According to r²SCAN, averaged at 300 K, tetragonal thorium oxide sulfide (ThOS) (space group P4/nmm, tetragonal) has a mean hole mass of 0.86 mₑ.
According to r²SCAN+rVV10, rhombohedral Bi2OTe2 (space group R-3m, rhombohedral) has a density of 8.23 g/cm³, an energy above competing phases of 208 meV/atom and a cohesive energy of 3.02 eV/atom.
According to phonons alone in PBEsol, at 300 K, hexagonal CsYHg4 (space group P6/mmm, hexagonal) has a mean free path of electrons at 300 K of 4.0 nm.
When LiTaO3 (R3c) is measured, the smallest direct gap is 4.9 eV (298 K). According to HSE06, ilmenite-type LiTaO3 (space group R-3) has a calculated least direct gap of 6.11 eV.
According to r2SCAN, tetragonal MgPdF4 (space group I4/mcm, tetragonal) has a formation energy of -2.48 eV/atom.
According to PBEsol, Th2Sb2AsSe (space group P4mm) has a net magnetic moment of 0.00 μB/atom.
At the G0W0 with the Bethe-Salpeter equation (from r²SCAN) level, tetragonal CaPbClF3 (space group P4/nmm, tetragonal) (remark: estimated for the indirect exciton, with the direct one at 5.81 eV) shows a calculated optical gap by G0W0 and the Bethe-Salpeter equation of 5.57 eV.
According to r²SCAN+rVV10, Sr4H4I3Cl (space group Pmm2) has a volume of 24.1 Å³/atom.